Simulation summary

PdFeCl4 (I-4), V_Pd⁰ center, 24-atom supercell, referenced to the pure elements by DFT (r2SCAN) => formation energy 0.2 eV
FePdP (P4/nmm) by SevenNet-l3i5 (machine-learned potential) (remark: without LO-TO splitting) => highest zone-center phonon frequency 412 cm⁻¹
Ti4Nb3Pt2 (P-3m1), V_Ti⁰ center (next to 4 Nb, 4 Pt and 6 Ti), 36-atom supercell, referenced to the pure elements by DFT (r2SCAN) => formation energy 3.0 eV
CaLaZnIn (F-43m) by DFT (PBEsol) => density of states within about 0.2 eV of the Fermi level 0.553 states/eV per atom, mean Fermi velocity 4.365 10⁵ m/s, shear modulus (Hill average) 27.65 GPa, Young's modulus (Hill average) 69.34 GPa, elastic constant C11 70.81 GPa, elastic constant C12 35.05 GPa
ZrSi2C3 (Pmm2), Zr_i⁰ center, 24-atom supercell, referenced to the pure elements by DFT (PBEsol) => formation energy 1.3 eV
Ca2Zn4Ga3Al (C222), In_Ga center (5-fold site), sublattice concentration 1/9 by AM05 (remark: doubtful: it includes the strain energy of another functional's geometry) => substitution energy 0.6 eV
Zr3Ti2Ag (P4/mmm), (110) facet, 8.7 Å thick film by DFT (r2SCAN) => density of states within about 0.2 eV of the Fermi level 1.385 states/eV per atom
InAl5P3As3 (P3m1) by DFT (r2SCAN) => formation energy -0.3 eV per atom
SrScCuSSe2 (Cmcm), (110) surface, 7.5 Å film by DFT (r2SCAN) => surface energy 0.7 J/m²
HfZrIrW3 (R3m) by DFT (r2SCAN) => volume 18 Å³ per atom
La4CSe3 (P2/c) by DFT (r2SCAN) => density of states within about 0.4 eV of the Fermi level 0.386 states/eV per atom
SrAuSi (P3m1), neutral Au vacancy, 54-atom cell by DFT (r2SCAN) => density of states within about 0.4 eV of the Fermi level 0.527 states/eV per atom